We ran r²SCAN on monoclinic LaYFe2CGe2 in Cm and found that its Debye temperature derived from elastic moduli is 382.5 K.
We ran r²SCAN on trigonal cadmium mercury zinc telluride (Cd2HgZn3Te6) in P31m and found that its Debye temperature derived from elastic moduli is 182.4 K.
When monoclinic ordered LiAl0.5Ga0.5Se2 in Pc is calculated with PET-OMat-S (machine-learned potential), the Debye temperature derived from elastic moduli is 258.6 K.
We ran r²SCAN on triclinic ordered LiSi1.5Ge0.5As3 in P1 and found that its Debye temperature derived from elastic moduli is 327.9 K.
When hexagonal ordered Zr0.5Ti0.5Pd3 in P63/mmc is calculated with SevenNet-l3i5 (machine-learned potential), the Debye temperature derived from elastic moduli is 294.2 K.
When orthorhombic MgZr3Pt2PdAl2 in Amm2 is calculated with PBEsol, the Debye temperature derived from elastic moduli is 282.4 K.
When orthorhombic yttrium palladium platinum arsenide (Y2PdPtAs2) in Pmc21 is calculated with MACE-MPA-0 (machine-learned potential), the Debye temperature derived from elastic moduli is 261.1 K.
When tetragonal NiPd2Cd4 intermetallic in I4/mmm is calculated with PET-OMat-S (machine-learned potential), the Debye temperature derived from elastic moduli is 202.1 K.
When rhombohedral barium bismuth iodide (Ba2BiI) in R-3m is calculated with PBEsol, the Debye temperature derived from elastic moduli is 135.8 K.
When tetragonal ordered In0.8Al0.2P0.8Sb0.2 in I-4m2 is calculated with PBEsol, the Debye temperature derived from elastic moduli is 284.7 K.
We ran SevenNet-0 (machine-learned potential) on tetragonal ordered Ba0.5Ca0.5O in P4/mmm and found that its Debye temperature derived from elastic moduli is 366.1 K.
When rhombohedral sodium silver iodide (Na4AgI5) in R-3m is calculated with PBEsol, the Debye temperature derived from elastic moduli is 153.8 K.